DFT results

Crystal & Space group & System & Theory & Remark & ³¹P Fermi contact hyperfine constant [MHz] & Anisotropic part of the ³¹P hyperfine tensor, (A∥ − a_iso)/2 [MHz] \\
\hline
zinc-blende GaP & F-43m & Si on P's site, charge 0, spin 1/2, about Cs symmetry, nucleus: P with 4 Ga at 2.34 to 2.37 Å, 3.91 Å from the atom with the most spin & HSE06 & probably depends on the cell's size; sensitive to the k-mesh; the isotropic part lacks core polarization & 5.52 & 12.4 \\
zinc-blende indium(III) phosphide & F-43m, #216 & complex of a C-for-P substitution and a C-for-P substitution, charge +1, spin 1/2, about Cs symmetry, nucleus: P with 4 In at 2.54 to 2.61 Å, 4.88 Å from the atom with the most spin, mean of 2 alike & HSE06 & this charge is never the stable one; the isotropic part lacks core polarization & 83.9 & 8.84 \\